With r²SCAN, we obtain for tetragonal SrCa2SbN (P4/mmm, #123) a r.m.s. amplitude of thermal vibration of Sr along the c-axis at T = 298 K of 0.075 Å, a 298 K rms displacement ⟨u_⊥c²⟩^(1/2) of strontium atoms of 0.101 Å, a r.m.s. amplitude of thermal vibration of Ca along the c-axis at T = 298 K of 0.119 Å, a 298 K rms displacement ⟨u_⊥c²⟩^(1/2) of calcium atoms of 0.103 Å, a r.m.s. amplitude of thermal vibration of Sb along the c-axis at T = 298 K of 0.107 Å and a 298 K rms displacement ⟨u_⊥c²⟩^(1/2) of antimony atoms of 0.089 Å.
Calculations on tetragonal ordered Mg0.5Cd0.5SnAs2 (I-4, #82) with r2SCAN+rVV10 yield a r.m.s. amplitude of thermal vibration of As along the c-axis at T = 298 K of 0.111 Å and a 298 K rms displacement ⟨u_⊥c²⟩^(1/2) of arsenic atoms of 0.108 Å.